Simulation summary

| compound | space group | case | functional | remark | result |
|---|---|---|---|---|---|
| SrGa2Si2O8 | P21/c | Ga-on-Si antisite defect, reduced coordinates (0.06, 0.08, 0.74), position 4e | r2SCAN with HSE06 band edges | further charges may be stable | zero phonon line (electron capture at charge 0) 3.84 eV; relaxation energy (electron capture at charge 0) 1.35 eV; mean phonon energy (electron capture at charge 0) 56 meV; lower bound on the Huang Rhys factor (electron capture at charge 0) 23.9; classical barrier to nonradiative capture (electron capture at charge 0) 1.15 eV; emission peak if radiative (electron capture at charge 0) 2.49 eV |
| monoclinic Li2TiO3 | - | (101) surface plane, outermost layer Li2TiO3, subsurface Li2TiO3 | r2SCAN | - | outer atoms move out from slab middle (Ti) -0.12 Å |
| LuYO3 | C2 | (110) surface plane, outermost layer Lu3O3, subsurface YO3, from the bulk band edges | HSE06 | - | ionization potential 5.96 eV |
| Cu2O | - | interstitial Li diffusion, cuprite, charge state +1 | RPA+ on HSE06's orbitals | this method missed its lab check | migration barrier (in all three dimensions) 0.07 eV |
| BaSr2MgSi2O8 | P-3m1 | K incorporated on the Ba sublattice, under the most favorable growth conditions for the defect | r2SCAN with HSE06 band edges | further charges may be stable | formation energy with Fermi level in mid gap -0.89 eV |
| Ba2GeSb4S10 | P42/mbc | As on Ge's site | r2SCAN+rVV10 with HSE06 band edges | - | zero phonon line (electron capture at charge 0) 0.93 eV; relaxation energy (electron capture at charge 0) 0.70 eV; mean phonon energy (electron capture at charge 0) 24 meV; lower bound on the Huang Rhys factor (electron capture at charge 0) 29.5; classical barrier to nonradiative capture (electron capture at charge 0) 0.02 eV |
| AgHg2GaS4 | I-42m | Mg on Ga's site | r2SCAN with HSE06 band edges | - | unpaired electrons (charge +1) 0.00; unpaired electrons (charge 0) 1; unpaired electrons (charge -1) 0.00 |
| C12H10O2PbS2 | P21/c | (102) surface plane, outermost layer H, subsurface 2 H | r2SCAN+rVV10 | - | outer atoms move out from slab middle (H) 0.10 Å |